Computed values

MgZr3N (Pm-3m, cubic) | DFT (PBEsol) | orientationally averaged unscreened plasma frequency: 3.650 eV | orientation-averaged ρλ product: 16.58 10⁻¹⁶ Ω m² | Poisson's ratio (Hill): 0.267 | polycrystalline longitudinal elastic wave velocity v_l: 6.395 km s⁻¹ | v_t (polycrystal): 3.604 km s⁻¹ | elastic Debye temperature θ_D: 455.7 K
CaCuGe (P-6m2, hexagonal) | DFT (r2SCAN) | orientationally averaged unscreened plasma frequency: 5.121 eV | bare in-plane plasma frequency ω_p,ab: 4.017 eV | c-axis Drude plasma frequency: 6.812 eV | orientation-averaged ρλ product: 16.18 10⁻¹⁶ Ω m² | product of resistivity and electron mean free path in the ab plane: 23.48 10⁻¹⁶ Ω m² | ρλ along the c-axis: 9.969 10⁻¹⁶ Ω m²
L12 Au3Ni | DFT (r2SCAN) | orientationally averaged unscreened plasma frequency: 5.925 eV | orientation-averaged ρλ product: 9.390 10⁻¹⁶ Ω m²
TiCu4Al (F-43m, cubic) | DFT (PBEsol) | orientationally averaged unscreened plasma frequency: 3.167 eV | orientation-averaged ρλ product: 12.42 10⁻¹⁶ Ω m² | Poisson's ratio (Hill): 0.321 | polycrystalline longitudinal elastic wave velocity v_l: 5.791 km s⁻¹ | v_t (polycrystal): 2.977 km s⁻¹ | elastic Debye temperature θ_D: 424.1 K
BaPtZn (P6_3/mmc, hexagonal) | DFT (r2SCAN) | orientationally averaged unscreened plasma frequency: 4.067 eV | bare in-plane plasma frequency ω_p,ab: 4.374 eV | c-axis Drude plasma frequency: 3.371 eV | orientation-averaged ρλ product: 22.09 10⁻¹⁶ Ω m² | product of resistivity and electron mean free path in the ab plane: 19.64 10⁻¹⁶ Ω m² | ρλ along the c-axis: 29.46 10⁻¹⁶ Ω m²
SrRh3Sn2 (P6mm, hexagonal) | DFT (r2SCAN) | orientationally averaged unscreened plasma frequency: 4.320 eV | bare in-plane plasma frequency ω_p,ab: 2.591 eV | c-axis Drude plasma frequency: 6.524 eV | orientation-averaged ρλ product: 18.25 10⁻¹⁶ Ω m² | product of resistivity and electron mean free path in the ab plane: 36.28 10⁻¹⁶ Ω m² | ρλ along the c-axis: 9.153 10⁻¹⁶ Ω m²
HfZrZn2 (P4/mmm, tetragonal) | DFT (PBEsol) (remark: doubtful) | orientationally averaged unscreened plasma frequency: 2.043 eV | bare in-plane plasma frequency ω_p,ab: 2.051 eV | c-axis Drude plasma frequency: 2.027 eV | ρλ along the c-axis: 52.43 10⁻¹⁶ Ω m²
InSn2 (Pnnm, orthorhombic), at the lattice parameters of AuSn2 | DFT (PBEsol) | orientationally averaged unscreened plasma frequency: 7.258 eV | orientation-averaged ρλ product: 9.195 10⁻¹⁶ Ω m²